Q: What does DFT (PBEsol) give for Ga4In in C2/m, No. 12?
A: The mean distance from the In site to its 12 nearest neighbours is 3.173 Å.